Computed values

ordered Sn1.5Si1.5N4 [P-6] by HSE06 -> calculated bandgap 2.80 eV
Mg2FeRhNi4C2 [I4/mmm] by PBEsol -> calculated bandgap 0.00 eV